First-principles data

compound; space group; system; functional; remark; result
β-Ga2O3; -; Rh_{Ga}, charge +1, spin 1/2, on the Ga site with 6 O at a mean 2.00 Å, about Cs symmetry, nucleus: O with 2 Ga at 1.86 to 1.98 Å and 1 Rh at 1.97 Å, 1.97 Å from the atom with the most spin, mean of 2 alike; DFT-HSE06; -; p-orbital spin population in the atom's PAW sphere 0.030 electrons
otherwise H-terminated Si(110); -; band of the Si-H stretch of SiH bonded to Ge and two Si (one mode per cell) beside the reacting site before the step BH3(g) → BH2* + H* (at two bonded surface atoms (bare Ge and bare Ge)), simulation cell of 1.3 nm²; r2SCAN+rVV10; -; "harmonic vibrational frequency 2129 cm-1; Morse-corrected vibrational frequency 2048 cm-1; harmonic wavenumber after deuteration (H → D) 1531 cm-1"
rutile TiO2; P42/mnm, no. 136; F_{O}–F_{O} pair, charge 0, spin 1, about C2 symmetry, nucleus: O with 3 Ti at 1.87 to 2.02 Å, 2.02 Å from the atom with the most spin, mean of 2 alike; PBEsol on HSE06 geometries; -; "isotropic ¹⁷O hyperfine constant A_iso 2.01 MHz; electron–nuclear dipolar coupling constant T for ¹⁷O (A∥ = A_iso + 2T) -0.82 MHz; net spin within the atom's Voronoi cell 0.010 electrons"
a-SiO2 surface at a coverage of 4.1 OH/nm²; -; "band of the symmetric Si-O stretch of O bonded to two Si (mixed with the skeletal bend at Si bonded to C, Cl and two O; the higher in wavenumber of 2 such; 3 modes per cell) at the reacting site after the step O-H* + O-Si(nPr)Cl2* → (O)2Si(nPr)Cl* + HCl (earlier: Si(nPr)Cl3 binds at O-H and loses Cl as HCl), simulation cell of 1.5 nm²"; rev-vdW-DF2; "one small patch, and a learned potential made the glass; the product may have lower forms"; mean bond distance of the stretching bonds 1.654 Å
amorphous InGaZnO4 with 6.9 OH per nm²; -; "O atom (in C2H7GaNO; bonded to H and Ga; accepting an H bond from O) of the adsorbed product of the step O-Ga(NMe2)2* + H2O → O-Ga(NMe2)(OH)* + HNMe2 (earlier: Ga(NMe2)3 monomer binds at O-H and loses NMe2 as HNMe2), coverage 0.86 per nm²"; PBEsol ΔSCF on r2SCAN+rVV10 geometries; "its lab check passed, but had no case like this; one small patch, and a learned potential made the glass; the surface is metastable, as it has a lower form; the product may have lower forms"; "O 1s binding energy (referenced to the vacuum level of the adsorbate-free surface, calibrated to one measured line) 536.80 eV; XPS chemical shift of O 1s from the substrate component 2.16 eV"
gas-phase conversion of BBr3 to BBr2OCH(CH3)2 via protonolysis by CH3CH(CH3)OH with release of HBr; -; -; transition-state theory with Eckart tunneling on ωB97M-V//ωB97X-D3(BJ); this method missed its lab check on rates; "base-10 logarithm of the high-pressure-limit probability of reaction per collision at 100 °C -5.9; base-10 logarithm of the high-pressure-limit probability of reaction per collision at 200 °C -5.9; base-10 logarithm of the high-pressure-limit probability of reaction per collision at 300 °C -5.9; base-10 logarithm of the high-pressure-limit probability of reaction per collision at 400 °C -5.9"
bare buckled-dimer Ge(100)-p(2×2) surface; -; "band of the symmetric C-H stretch of CH2 bonded to C and N (the higher in wavenumber of 2 such; 2 modes per cell) at the reacting site after the step Hf(NEtMe)4 → Hf(NEtMe)3* + NEtMe*, simulation cell of 1.3 nm²"; r2SCAN+rVV10; the product may have lower forms; "ν̃_harm of the band's lowest-wavenumber component 2963 cm-1; harmonic vibrational frequency of the band's highest mode 2983 cm-1"
cubic Y2O3; Ia-3, no. 206; Fe_{Y}, defect charge 0, S = 5/2, Y position (6 × O, d_avg = 2.28 Å), ~S6 point symmetry; PBEsol on HSE06 geometries; -; "total net spin on iron atoms 4.08 electrons; total net spin on oxygen atoms 0.86 electrons; total net spin on yttrium atoms 0.06 electrons"